Simulation summary

Formula; Space group; System; Theory; Remark; Result
Sc-Co-Ga compound Sc2CoGa; Fm-3m; neutral antisite Sc on the Ga sublattice, supercell size: 32 atoms; LDA (VWN); not the ground state; "mean density of states in a window of roughly ±0.4 eV centred on EF 0.847 states/eV per atom; total spin magnetic moment of the cell 0.001 μ_B; maximum local spin moment 0.000 μ_B"
Zr3PtNi2Zn3; P31m; neutral Zr vacancy, 27-atom cell; HISS; -; mean density of states in a window of roughly ±0.4 eV centred on EF 0.509 states/eV per atom
ordered WVS3.5Se0.5; Cm; neutral vanadium vacancy (site 1 of 2), supercell size: 24 atoms; DFT (LDA); doubtful: the cell, or its vacuum, may be too small for this result; "mean density of states in a window of roughly ±0.4 eV centred on EF 0.264 states/eV per atom; degree of spin polarisation around EF 0.18 %; total spin magnetic moment of the cell 0.342 μ_B; maximum local spin moment 0.116 μ_B"
NiSbS; P213; Ge substituting for Sb, 1 in 8; DFT-r2SCAN; -; mean density of states in a window of roughly ±0.4 eV centred on EF 0.451 states/eV per atom
tin germanide (SnGe11); Pm; -; optB86b-vdW; -; mean density of states in a window of roughly ±0.4 eV centred on EF 0.066 states/eV per atom
hafnium titanium carbide (Hf3Ti4C7); R-3m; -; DFT-PBEsol; -; "mean density of states in a window of roughly ±0.4 eV centred on EF 0.167 states/eV per atom; isotropic shear modulus μ (Hill approximation) 181.9 GPa; Hill Young's modulus EH 440.9 GPa; single-crystal elastic constant C11 491.5 GPa; single-crystal elastic constant C12 130.2 GPa; single-crystal elastic constant C13 144.2 GPa"
Ca2Pt7CuP3; I-4m2; neutral H interstitial, 26-atom cell; SOGGA; -; mean density of states in a window of roughly ±0.4 eV centred on EF 0.446 states/eV per atom
Hf-Pt-Pd compound HfPt3Pd4; C2/m; Ti dopant on a Hf site, 1 in every 4 substituted; DFT-PBEsol; doubtful: it relaxed to a cell whose proportions differ from the given one's by over 8%; mean density of states in a window of roughly ±0.4 eV centred on EF 0.845 states/eV per atom